DFT results

Within LDA, K2TaNbO6 (Imm2) (remark: doubtful: it includes the strain energy of another functional's geometry) is found to have an excess enthalpy over a mechanical mixture of Amm2 KNbO₃ and Amm2 KTaO₃ of 1.248 meV/atom.